{"formula": "low-cristobalite SiO2(101) carrying 4.9 single (Q³) SiOH groups per 100 Å²", "case": "reaction O-Si(OEt)3* + H → O-Si(OEt)2(OCHMe)* + H2 (hydrogen abstraction by a radical; following O-H* + Si(OEt)4 → O-Si(OEt)3* + EtOH; the grafted Si is bonded to one O of the surface), 1.63 nm² supercell", "xc": "rev-vdW-DF2//r²SCAN+rVV10", "remark": "not checked against measurements", "ΔE‡ relative to the adsorbed reactants [eV]": 0.01, "E(TS) − E(separated reactants) [eV]": -0.01, "reverse activation energy relative to the adsorbed products [eV]": 0.43, "overall barrier for reaction and desorption, taken as the largest uphill energy difference from any earlier to any later state [eV]": 0.05}
{"formula": "clean tungsten (110) surface", "case": "reaction Mo(cht)(CO)3 → C10H7MoO3* + H* (by C-H scission; Mo(cht)(CO)3 = tricarbonyl(cycloheptatriene)molybdenum), 1.13 nm² supercell", "xc": "r²SCAN+rVV10", "remark": "this method missed its lab check on barriers; the adsorbed molecule has a nearly broken bond", "energy barrier with respect to the adsorbed state [eV]": 0.46}
{"formula": "β-Si3N4(0001) with a NH2 coverage of 6.0 nm⁻² and a NH coverage of 6.0 nm⁻²", "case": "etch step (*N)Si(OH)3 + HF(g) → *NH + SiF(OH)3(g) (HF breaking the last Si-N back bond; once the site has reacted with 2 H2O), 1.50 nm² surface cell", "xc": "ωB97M-V//r²SCAN+rVV10 with a CCSD(T) cluster correction", "remark": "r2SCAN+rVV10 missed its lab check on barriers; a higher saddle may lie on the way; a lower path may exist", "reaction barrier with respect to the adsorbed reactant [eV]": 1.27, "energy of the TS referenced to the separated reactants [eV]": 0.58, "reverse activation energy from the adsorbed products [eV]": 2.25}
{"formula": "clean TiN (100) facet", "case": "reaction [C2H6N]* + Ru(PhEt)(Et-chd) → [C2H6N]Ru(PhEt)* + Et-chd (Ru(PhEt)(Et-chd) = (1-ethyl-1,4-cyclohexadiene)(ethylbenzene)ruthenium) at a full inhibitor layer of bis(dimethylamino)dimethylsilane (bound by SiMe2(NMe2)2 → SiC4H12N* + C2H6N*; 1.1 per nm²), 1.78 nm² supercell", "xc": "optB88-vdW//r²SCAN+rVV10", "remark": "not checked against measurements; from a constrained structure, not a true saddle; its electronic state is in doubt", "energy barrier with respect to the adsorbed state [eV]": 3.05}
{"formula": "H-covered GaN(0001), with one Si atom in the nearest like top site that isn't bonded to the site", "case": "reaction H* + H* → H2(g) (recombinative desorption) at two neighbouring top atoms (Ga-H and Ga-H), 0.75 ML H coverage, 1.05 nm² surface cell", "xc": "HSE06-D3(BJ)//r²SCAN+rVV10", "remark": "r2SCAN+rVV10 missed its lab check on barriers", "forward activation energy [eV]": 2.16, "reverse activation energy from the adsorbed products [eV]": 0.07}
{"formula": "a-TiO2 (4.1 OH/nm²)", "case": "reaction C5H7O2* + H2O → Hacac + OH* at a full inhibitor layer of acetylacetone (enol) (bound by Hacac + OH* → C5H7O2* + H2O; 2.0 per nm²), 1.46 nm² supercell", "xc": "optB88-vdW//r²SCAN+rVV10", "remark": "r2SCAN+rVV10 missed its lab check on layers' densities and losses; one patch of a glass that a learned potential made", "energy barrier with respect to the adsorbed state [eV]": 0.69, "transition-state energy referenced to the reactants at infinite separation [eV]": -0.02, "reaction energy to the adsorbed products, relative to the separated reactants [eV]": -0.09, "energy of the separated products relative to the separated reactants [eV]": 0.88, "gaseous product desorption energy [eV]": 0.97}
{"formula": "clean molybdenum (110) surface", "case": "reaction Ta(NMe2)5 → TaC8H23N4* + C2H6N* + H* (in which further bonds part too; Ta(NMe2)5 = pentakis(dimethylamido)tantalum), 1.12 nm² supercell", "xc": "RPBE//r²SCAN+rVV10", "remark": "r2SCAN+rVV10 missed its lab check on barriers; a lower path may exist; other bonds change too; the adsorbed molecule has a nearly broken bond", "energy barrier with respect to the adsorbed state [eV]": 0.38}
{"formula": "bilayer-stepped 4H-SiC(0001), otherwise H-saturated", "case": "reaction CH3* + H* → CH2* + H2(g) (elimination from an adsorbed fragment; the group's H leaves with the other site's H, and its C atom bonds to that site) at an atom of a step's edge and a top atom bonded to it (C-CH3 and Si-H), 2.62 nm² surface cell", "xc": "ωB97M-V//r²SCAN+rVV10", "remark": "not checked against measurements", "forward activation energy [eV]": 3.76, "reverse activation energy from the adsorbed products [eV]": 1.37}
{"formula": "clean rhodium (111) surface", "case": "reaction aniline → NHPh* + H* (by N-H scission), 0.99 nm² supercell", "xc": "optB88-vdW//r²SCAN+rVV10", "remark": "r2SCAN+rVV10 missed its lab check on barriers; its electronic state is in doubt; r2SCAN+rVV10's magnetism here may be an artefact", "energy barrier with respect to the adsorbed state [eV]": 1.11, "transition-state energy referenced to the reactants at infinite separation [eV]": -1.51}
{"formula": "clean copper (111) surface", "case": "reaction benzaldehyde → C7H5O* + H* (by C-H scission), 0.88 nm² supercell", "xc": "r²SCAN+rVV10", "remark": "this method missed its lab check on barriers", "energy barrier with respect to the adsorbed state [eV]": 1.07, "transition-state energy referenced to the reactants at infinite separation [eV]": -0.02}
{"formula": "hydrogen-passivated silicon (001) 2×1 surface at +3.0% strain parallel to the surface", "case": "reaction SiH4(g) + H* → SiH3* + H2(g) (exchange with a surface group; the molecule's Si atom gives one of its own H atoms to the leaving group, and takes the surface's) at a surface Si atom, 2.51 nm² surface cell", "xc": "RPBE//r²SCAN+rVV10", "remark": "not checked against measurements", "activation energy with respect to the adsorbed reactant [eV]": 2.34, "apparent barrier referenced to separated reactants [eV]": 2.50, "reverse activation energy from the adsorbed products [eV]": 2.49, "energetic span of the reaction path, desorption included (largest rise from any state to a later one) [eV]": 2.50}
{"formula": "a-Al2O3 (7.2 OH/nm²)", "case": "reaction [C6H6N]* + WCl5 → Cl* + [C6H6N]WCl4 at a full inhibitor layer of aniline (bound by aniline + OH* → C6H6N* + H2O; 4.5 per nm²), 1.11 nm² supercell", "xc": "HSE06-D3(BJ)//r²SCAN+rVV10", "remark": "not checked against measurements; its electronic state is in doubt; one patch of a glass that a learned potential made; the slab has a lower form; the top may be a constrained point on the way into the layer", "energy barrier with respect to the adsorbed state [eV]": 2.36}
{"formula": "clean germanium (001) surface with a 2×1 reconstruction", "case": "reaction Ga (second layer) + Ge (top layer) → Ga (top layer) + Ge (second layer) (direct exchange between the top two layers; the two bonded atoms swap places directly, with no adatom or vacancy to help), 2.56 nm² surface cell", "xc": "RPBE//r²SCAN+rVV10", "remark": "not checked against measurements", "forward activation energy [eV]": 0.71, "activation energy of the reverse reaction [eV]": 1.02, "overall kinetic barrier (largest cumulative energy climb between any state and a later one) [eV]": 0.71}
{"formula": "H-passivated Si0.25Ge0.75(001)-2×1, except at the reaction site", "case": "reaction Si2H6(g) → SiH3* + SiH3* (dissociative adsorption) at the two atoms of one dimer (bare Si and bare Si), 2.51 nm² surface cell", "xc": "rev-vdW-DF2//r²SCAN+rVV10", "remark": "r2SCAN+rVV10 missed its lab check on barriers; one random arrangement of the alloy", "activation energy with respect to the adsorbed reactant [eV]": 0.56, "apparent barrier referenced to separated reactants [eV]": 0.16, "activation energy of the reverse reaction [eV]": 2.55, "overall kinetic barrier (largest cumulative energy climb between any state and a later one) [eV]": 0.56}
{"formula": "clean germanium (001) surface with a 2×1 reconstruction", "case": "reaction C2H4(g) → C2H4* (addition to dangling bonds; one C atom bonds to each site) at the two atoms of one dimer (bare Ge and bare Ge), 2.56 nm² surface cell", "xc": "rev-vdW-DF2//r²SCAN+rVV10", "remark": "r2SCAN+rVV10 missed its lab check on barriers", "activation energy with respect to the adsorbed reactant [eV]": 0.32, "apparent barrier referenced to separated reactants [eV]": -0.26, "activation energy of the reverse reaction [eV]": 0.77}
{"formula": "hydroxylated (-111) surface of monoclinic ZrO2, with 4.5 bridging OH groups per nm²", "case": "reaction HfCl4 → HfCl3* + Cl*, 1.33 nm² supercell", "xc": "rev-vdW-DF2//r²SCAN+rVV10", "remark": "r2SCAN+rVV10 missed its lab check on barriers; an unconfirmed saddle; includes a rearrangement of the surface; the saddle may be that of another motion", "energy barrier with respect to the adsorbed state [eV]": 1.26}
{"formula": "borophosphosilicate glass with three B and two P to 14 Si (modelled as Si28B6P4O75)", "case": "reaction P=O + NH3 → P(NH2)-OH of one molecule with one P=O bond, mean over 3 typical bonds", "xc": "PBE0-D3(BJ) on r²SCAN+rVV10 geometries", "remark": "barely checked against measurements; the glass is a bond-switching model; probably about 0.2 eV too low, to judge by coupled cluster on molecules; at some sites it includes the molecule's move from another atom, where it may react more easily", "E_TS − E(lowest state of the molecule beside the bond) [eV]": 1.47}
{"formula": "AlN(10-10) with Al-NH2 and N-H surface groups, one on each top Al and N atom", "case": "reaction N-H* + N-AlCl2* → (N)2AlCl* + HCl (later ligand exchange; following N-H* + AlCl3 → N-AlCl2* + HCl; the grafted Al is bonded to one N and two NH2 of the surface), 0.93 nm² surface cell", "xc": "HSE06-D3(BJ)//r²SCAN+rVV10", "remark": "r2SCAN+rVV10 missed its lab check on barriers; may be largely strain; other bonds change too; the saddle may be that of another motion", "forward activation energy [eV]": 1.96, "reverse activation energy from the adsorbed products [eV]": 0.38, "energetic span of the reaction path, desorption included (largest rise from any state to a later one) [eV]": 3.25}
{"formula": "β-ZrF4 (100) surface", "case": "ligand transfer F* + AlH(CH3)2 → H* + AlF(CH3)2, which hands H to a top Zr atom (originally bonded to 6 F), 1.54 nm² surface cell", "xc": "ωB97M-V//r²SCAN+rVV10", "remark": "r2SCAN+rVV10 missed its lab check on barriers; a higher saddle may lie on the way; a lower path may exist", "reaction barrier with respect to the adsorbed reactant [eV]": 0.50, "energy of the TS referenced to the separated reactants [eV]": -1.25, "reverse activation energy from the adsorbed products [eV]": 0.33, "effective barrier including desorption, defined as the largest rise from any state to a later state [eV]": 2.21}
{"formula": "H-covered Si(001)-2×1", "case": "reaction SiH3CH3(g) + H* → SiH2CH3* + H2(g) (exchange with a surface group; the two bonds swap partners) at a surface Ge atom next to Ge, 2.36 nm² cell", "xc": "HSE06-D3(BJ)//r²SCAN+rVV10", "remark": "not checked against measurements", "ΔE‡ relative to the adsorbed reactants [eV]": 2.02, "E(TS) − E(separated reactants) [eV]": 1.67, "reverse activation energy relative to the adsorbed products [eV]": 2.13, "overall barrier for reaction and desorption, taken as the largest uphill energy difference from any earlier to any later state [eV]": 2.02}
{"formula": "a-InGaZnO4 with 6.9 OH/nm²", "case": "reaction O-H* + Hf(NMe2)4 → O-Hf(NMe2)3* + HNMe2 (first ligand exchange), 1.16 nm² surface cell", "xc": "rev-vdW-DF2//r²SCAN+rVV10", "remark": "r2SCAN+rVV10 missed its lab check on barriers; a barrierless path may exist; a higher saddle may lie on the way; a lower path may exist; a more strongly bound state lies off this path; one patch of a glass that a learned potential made", "activation energy with respect to the adsorbed reactant [eV]": 0.38}
{"formula": "a-HfO2 (6.7 OH/nm²)", "case": "reaction O-H* + TiCl4 → O-TiCl3* + HCl, 1.19 nm² supercell", "xc": "r²SCAN+rVV10", "remark": "this method missed its lab check on barriers; includes a surface proton's move; one patch of a glass that a learned potential made; the adsorbed molecule has a nearly broken bond", "energy barrier with respect to the adsorbed state [eV]": 0.89}
{"formula": "clean ruthenium (0001) surface", "case": "reaction Hthd → C11H19O2* + H* (by C-H scission; Hthd = 2,2,6,6-tetramethyl-3,5-heptanedione (enol)), 1.57 nm² supercell", "xc": "rev-vdW-DF2//r²SCAN+rVV10", "remark": "r2SCAN+rVV10 missed its lab check on barriers", "energy barrier with respect to the adsorbed state [eV]": 0.46, "transition-state energy referenced to the reactants at infinite separation [eV]": -1.43}
{"formula": "Cu2O(100) with 5.6 bridging OH per 100 Å² (model for the native oxide on copper)", "case": "reaction O-H* + Ru(chd)(CO)3 → O-Ru(CO)3(chd·H)* (Ru(chd)(CO)3 = tricarbonyl(1,3-cyclohexadiene)ruthenium), 1.43 nm² supercell", "xc": "r²SCAN+rVV10", "remark": "this method missed its lab check on barriers; a lower path may exist", "energy barrier with respect to the adsorbed state [eV]": 1.45, "transition-state energy referenced to the reactants at infinite separation [eV]": 0.66}
{"formula": "amorphous-state AlOF", "case": "ligand transfer F* + Hacac → acac* + HF, which hands acac to a top Al atom (originally bonded to 4 F and 2 O), 1.39 nm² surface cell", "xc": "ωB97M-V//r²SCAN+rVV10", "remark": "r2SCAN+rVV10 missed its lab check on barriers; a higher saddle may lie on the way; a lower path may exist; one site of one small amorphous model; the barrier may be largely the molecule's release from another site; the starting site has a lower form", "reaction barrier with respect to the adsorbed reactant [eV]": 2.06, "energy of the TS referenced to the separated reactants [eV]": 0.62}
{"formula": "YF3(010)", "case": "ligand transfer F* + Hhfac → hfac* + HF, which hands hfac to a top Y atom (originally bonded to 8 F), 1.66 nm² cell", "xc": "RPBE//r²SCAN+rVV10", "remark": "r2SCAN+rVV10 missed its lab check on barriers", "reaction barrier with respect to the adsorbed reactant [eV]": 0.54, "energy of the TS referenced to the separated reactants [eV]": 1.04, "reverse activation energy from the adsorbed products [eV]": 0.25}
{"formula": "GaN(0001) surface with hydrogen adatoms", "case": "reaction GaH(g) + H* → GaH2* (insertion in a surface bond) at a surface Ga atom, 0.75 ML H coverage, 1.05 nm² surface cell", "xc": "ωB97M-V//r²SCAN+rVV10", "remark": "not checked against measurements", "activation energy with respect to the adsorbed reactant [eV]": 1.87, "apparent barrier referenced to separated reactants [eV]": -0.45, "activation energy of the reverse reaction [eV]": 1.71}